DFT (r2SCAN) gives SiB20P20 (I-4m2) a V/N of 11.8 Å³/atom.

DFT (r2SCAN) predicts that Ba2Mg3O5 (P4/nmm) has a ρ of 5.07 g/cm3, a formation energy with respect to competing phases of 55 meV per atom and a cohesive energy (E<sub>coh</sub>) of 5.17 eV/atom.